First-principles data

DFT (r2SCAN) run on BaPtSi3 in I4mm, Co substituting for Pt, 1 in 5 (remark: doubtful: it includes the strain energy of another functional's geometry) finished: ΔE_sub = 1.9 eV